Calculated properties

Ta2Si (I4/mcm), aluminum dopant on a tantalum site, 1 of 16 replaced
functional: HSE06
density of states within about 0.4 eV of the Fermi level: 0.409 states/eV per atom